Calculated properties

6.25 cat.% Gd + 6.25 cat.% Sc co-doped tetragonal ZrO2 (P42/nmc) with compensating O vacancies on 3.12% of O sites, no applied stress, one SQS realization with cell contents Zr28Gd2Sc2O62
functional: HSE06 on r²SCAN+rVV10 geometries
remark: the same calculation in r2SCAN+rVV10 missed its lab check; a more distorted form of the stress-free polar phase is lower
energy relative to the polar Pca21 phase: -14.5 meV per formula unit

bare W(110), reaction HfCp(OMe)3 → Hf(C5H5)(OMe)2* + OMe* (HfCp(OMe)3 = (cyclopentadienyl)trimethoxohafnium) at a full inhibitor layer of acetic acid (bound by AcOH → C2H3O2* + ½ H2; 7.4 per nm²), less one molecule per cell,, 1.48 nm² cell
functional: rev-vdW-DF2//r²SCAN+rVV10
remark: not checked against measurements; from a constrained structure, not a true saddle; the inhibitors move aside, over an unknown barrier
transition-state energy (relative to the separated reactants): 3.46 eV
activation barrier (from the adsorbed state): 3.66 eV
shift of the transition-state energy by the inhibitor (inhibited less uninhibited surface, each at its best site): 6.23 eV